Crystal & Symmetry & Case & Theory & Formation energy [eV/atom] & measured \\
\hline
orthorhombic HLiS & Pmc2$_{1}$ & - & GGA-PBE & -0.78 & HLiS (phase not stated): formation enthalpy -254.4 kJ/mol \\
HfS$_{2}$Se$_{2}$Sn & - & 2D sheet & MACE-MPA-0 (machine-learned potential) & -0.89 & - \\